Simulation summary

Calculations on octafluorocyclobutane adsorbed on bare Ge(100), with buckled dimers (p(2×2)) (non-dissociative adsorption, θ = 0.78 nm⁻²) with r2SCAN+rVV10 yield a smallest interatomic distance between non-bonded adsorbate F and surface Ge atoms of 3.28 Å and a maximum change in C–F bond length upon adsorption of 0.013 Å.